MgZnO2 (Imma) by SevenNet-l3i5 (machine-learned potential) -> volume 9.9 Å³ per atom